Computed values

CaScS2 (P4/mmm) by PET-MAD-S 1.6 (machine-learned potential) (remark: without LO-TO splitting) → ω_max(Γ) 332 cm-1
Ba2ZnF6 (P-3m1) by r2SCAN+D4 (remark: without LO-TO splitting) → ω_max(Γ) 455 cm-1
HfZrTiTe3S3 (P1) by HSE06+D3(BJ) → ΔE_f -1.33 eV per atom
CdPb2SnTe4 (P2/m), using the MgPb2SnTe4 cell parameters by PBEsol → calculated E_g 0.00 eV
WCuAl (Imma), using the TaCuAl cell parameters by optB88-vdW → electronic DOS in a window of about ±0.2 eV centered on the Fermi energy 0.353 states/eV per atom
CaNiBN (P4/nmm) by HSE06 → calculated E_g 0.00 eV
InAlGaAs2P (Cm) by HSE06 → E_mix (ref. InAl2As2P and InGa2As2P, both P3m1) 1.505 meV atom⁻¹
TaZrSi4 (Cm) by HISS → calculated E_g 0.00 eV